Simulation summary

crystal	space group	case	functional	remark	result
InCuTiCl₆	P312	under biaxial strain of -1.5% in the (0001) plane	PBEsol	-	energy relative to the unstrained cell 1.383 meV/atom; mean in-plane stress, positive in tension -0.555 GPa
ZrV₂C₂	Immm	-	r²SCAN+SOC	-	formation energy -0.79 eV/atom
SnSi₂O₆	C222	under biaxial strain of +1.2% in the (001) plane	PBEsol	-	electron effective mass 0.62 m_e
FeNi3S4	P-43m	-	PBEsol	-	elastic constant C44 23.08 GPa; largest spin moment on one atom 0.666 μB; magnetocrystalline anisotropy (positive for an easy axis) 0.000 meV/atom; magnetocrystalline anisotropy per volume (positive for an easy axis) 0.000 MJ/m³; orbital moment of the most magnetic element -0.006 μB; Poisson's ratio (Hill average) 0.278
CoRh2Pd2	I4/mmm	-	PBEsol+DMFT	-	largest lasting moment of a d shell in the paramagnet 1.148 μB; largest instantaneous moment of a d shell 1.811 μB; mass enhancement of the quasiparticles 1.959
La₂Sc₃GaN₆	Pm	constrained to the Y₂Sc₃GaN₆ lattice	HSE06	-	calculated smallest direct gap 0.792 eV
CTe2	Cmce	-	HSE06+D3(BJ)	-	volume 30.4 Å³/atom
Sc₂PAs	P6₃/mmc	-	PET-OMat-S (machine-learned potential)	-	elastic constant C44 69.51 GPa; Poisson's ratio (Hill average) 0.242; longitudinal speed of sound in a polycrystal 6.348 km/s; transverse speed of sound in a polycrystal 3.703 km/s; elastic Debye temperature 450.2 K
AgSn₂Sb	P4/mmm	-	LDA	-	density of states within about 0.2 eV of the Fermi level 0.465 states/eV per atom; mean Fermi velocity 10.71 10⁵ m/s
TiReSe4	P-3m1	-	rev-vdW-DF2	-	density 7.159 g/cm³; mean distance to the nearest neighbour 2.544 Å; lattice constant a 3.438 Å; lattice constant c 24.93 Å; mean distance from the Se site to its 3 nearest neighbours 2.547 Å
Y3AlO6	R3	at 3 GPa	MACE-MPA-0 (machine-learned potential)	-	volume 12.8 Å³/atom
Pt2Si3	P-3m1	-	RPA@r²SCAN	-	formation energy -0.23 eV/atom
InTeS	P2₁/c	-	PET-OMAD-S (machine-learned potential)	doubtful: it relaxed to a cell whose proportions differ from the given one's by over 8%	shear modulus (Hill average) 17.16 GPa; Young's modulus (Hill average) 44.68 GPa; Poisson's ratio (Hill average) 0.302; longitudinal speed of sound in a polycrystal 3.256 km/s; transverse speed of sound in a polycrystal 1.734 km/s; elastic Debye temperature 193.2 K
alpha-sodium azide	-	-	PBEsol	-	median energy of the optical transitions 5.845 eV
TaIr₇	Fm3̄m	-	PET-OMat-S (machine-learned potential)	-	formation energy -0.31 eV/atom
Cd₅S₂Se₂Te	P1	ordered Cm structure with 58% unlike-atom pairs	HSE06	-	calculated band gap 0.00 eV